Computed values

CdTi4P4S (No. 139) by DFT (PBEsol) → lattice parameter a 8.630 angstrom, unit-cell edge length c 4.959 angstrom, theoretical density 4.136 g cm⁻³, average nearest-neighbor distance ⟨dNN⟩ 2.404 angstrom, distance from sulfur to the closest atom in its first coordination shell 2.479 angstrom, longest S–neighbour distance in the first coordination sphere 2.676 angstrom
InGa5SbAs5 (P3m1), -1% biaxial strain in the (0001) plane by DFT (r2SCAN) → lattice parameter a 4.075 angstrom, unit-cell edge length c 20.28 angstrom, theoretical density 5.466 g cm⁻³, average nearest-neighbor distance ⟨dNN⟩ 2.470 angstrom, distance from indium to the closest atom in its first coordination shell 2.568 angstrom, longest In–neighbour distance in the first coordination sphere 2.811 angstrom
Li3NbTe3S (R3m) by DFT (PBEsol) → lattice parameter a 8.650 angstrom, unit-cell edge length c 11.89 angstrom, theoretical density 3.418 g cm⁻³, average nearest-neighbor distance ⟨dNN⟩ 2.454 angstrom
BaMn3Sn6 (No. 63) by DFT (PBE) → lattice parameter a 8.172 angstrom, lattice constant b 26.70 angstrom, unit-cell edge length c 4.378 angstrom
HfF2I2 (Cmmm), +1.6% uniaxial strain along [100] by PBE+D3(BJ) → lattice parameter a 4.208 angstrom, lattice constant b 18.00 angstrom, unit-cell edge length c 4.136 angstrom, theoretical density 4.986 g cm⁻³, average nearest-neighbor distance ⟨dNN⟩ 2.339 angstrom, distance from fluorine to the closest atom in its first coordination shell 2.068 angstrom
In2AlP2Sb (No. 44), -1% biaxial strain in the (001) plane by DFT (PBEsol) → lattice parameter a 4.145 angstrom, lattice constant b 4.185 angstrom, unit-cell edge length c 18.04 angstrom, theoretical density 4.674 g cm⁻³, average nearest-neighbor distance ⟨dNN⟩ 2.516 angstrom, distance from aluminum to the closest atom in its first coordination shell 2.423 angstrom
GeSiO4 (No. 44), at 7.5 GPa by DFT (r2SCAN) → lattice parameter a 5.370 angstrom, lattice constant b 7.707 angstrom, unit-cell edge length c 9.021 angstrom, theoretical density 2.931 g cm⁻³, average nearest-neighbor distance ⟨dNN⟩ 1.620 angstrom, distance from oxygen to the closest atom in its first coordination shell 1.579 angstrom
Th2Ge (No. 140) by DFT (r2SCAN) → lattice parameter a 7.429 angstrom, unit-cell edge length c 6.084 angstrom, theoretical density 10.62 g cm⁻³, average nearest-neighbor distance ⟨dNN⟩ 3.126 angstrom [experiment: a = 7.412, c = 6.08 Å (x-ray diffraction)]
Sn2S3Te (C2), at 1 GPa by DFT (r2SCAN) → lattice parameter a 11.79 angstrom, lattice constant b 5.735 angstrom, unit-cell edge length c 5.916 angstrom, theoretical density 4.271 g cm⁻³, average nearest-neighbor distance ⟨dNN⟩ 2.468 angstrom, distance from sulfur to the closest atom in its first coordination shell 2.415 angstrom
Sn4S5Se3 (No. 8), at 2 GPa by PBE+D3(BJ) → lattice parameter a 23.64 angstrom, lattice constant b 3.704 angstrom, unit-cell edge length c 6.400 angstrom, theoretical density 5.361 g cm⁻³, average nearest-neighbor distance ⟨dNN⟩ 2.607 angstrom, distance from selenium to the closest atom in its first coordination shell 2.680 angstrom
Y4AsO4Cl (No. 10), +1% uniaxial strain along [010] by DFT (r2SCAN) → lattice parameter a 6.586 angstrom, lattice constant b 3.878 angstrom, unit-cell edge length c 6.767 angstrom, theoretical density 5.093 g cm⁻³, average nearest-neighbor distance ⟨dNN⟩ 2.381 angstrom, distance from yttrium to the closest atom in its first coordination shell 2.231 angstrom
Co2WMoO8 (C2/m) by PBE+U → lattice parameter a 10.30 angstrom, lattice constant b 9.349 angstrom, unit-cell edge length c 7.249 angstrom, β angle of the conventional unit cell 107.8 °
Si4C3Ge (R3m) by r2SCAN+rVV10 → lattice parameter a 3.032 angstrom, unit-cell edge length c 40.23 angstrom, theoretical density 3.438 g cm⁻³, average nearest-neighbor distance ⟨dNN⟩ 1.945 angstrom
AlInGa2O6 (P-3m1), +0.5% biaxial strain in the (0001) plane by DFT (PBEsol) → lattice parameter a 3.227 angstrom, unit-cell edge length c 11.92 angstrom, theoretical density 5.824 g cm⁻³, average nearest-neighbor distance ⟨dNN⟩ 1.964 angstrom, distance from gallium to the closest atom in its first coordination shell 1.863 angstrom, longest Ga–neighbour distance in the first coordination sphere 1.991 angstrom
VAl2P3O12 (No. 5) by PBE+U → lattice parameter a 8.909 angstrom, lattice constant b 5.041 angstrom, unit-cell edge length c 11.36 angstrom, β angle of the conventional unit cell 90.40 °
SnS (No. 44), +1.2% biaxial strain in the (010) plane by rev-vdW-DF2 → lattice parameter a 4.161 angstrom, lattice constant b 5.819 angstrom, unit-cell edge length c 4.168 angstrom, theoretical density 4.962 g cm⁻³, average nearest-neighbor distance ⟨dNN⟩ 2.821 angstrom, distance from sulfur to the closest atom in its first coordination shell 2.821 angstrom [experiment: unstrained SnS (Pnma): density = 5.08 g/cm³ (288 to 298 K)]